Ca1 O7 Si2 Sn1 in C2 by PBEsol => E<sub>f</sub> -2.65 eV atom⁻¹